With PET-OMat-S (machine-learned potential), we obtain for K2Mg2AsBi (space group P4mm) a volume of 31.1 Å³/atom.
With HSEsol, we obtain for Ca2CuIn (space group P4/mmm) a density of states within about 0.2 eV of the Fermi level of 0.577 states/eV per atom.
Calculations on Al4NP3 (space group Amm2) (biaxial ε_∥ = +1.5%, (001) plane) with r2SCAN meta-GGA (remark: doubtful: the gap is so narrow that the bands may be crossed or inverted) yield a theoretical band gap of 0.11 eV.
With DFT (PBEsol), we obtain for Sc4InAl2N7 (space group R3m) (remark: without LO-TO splitting) a highest zone-center phonon frequency of 709 cm-1.
With MACE-MPA-0 (machine-learned potential), we obtain for In3NbTe2 (space group I4/mmm) (remark: doubtful: it relaxed to a cell whose proportions differ from the given one's by over 8%) a formation energy of 0.13 eV/atom.
Calculations on MoV3C4 (space group Pmm2) with HSE06 hybrid DFT yield a volume of 11.4 Å³/atom.
With WC, we obtain for In4P2AsSb (space group P3m1) a lowest optical phonon at the zone centre (negative if imaginary) of 29.14 cm⁻¹.
Calculations on Al3InSi2O10 (space group Pnn2) with r2SCAN+rVV10 yield a mean electron effective mass of 0.42 m_e.
Calculations on CsLaO2 (space group P6_3/mmc) with r2SCAN meta-GGA yield a static dielectric constant of 20.2.
Calculations on CsAuSe (space group Cmcm) with r2SCAN meta-GGA yield a hole mass (harmonic mean over directions) of 0.849 m_e.
Calculations on Mg4TaO5 (space group I4/m) with WC (remark: doubtful: it includes the strain energy of another functional's geometry) yield a formation energy of -2.22 eV/atom.
With r2SCAN+SOC, we obtain for Sc4Ag4Al3In (space group Imm2) a formation energy of -0.40 eV/atom.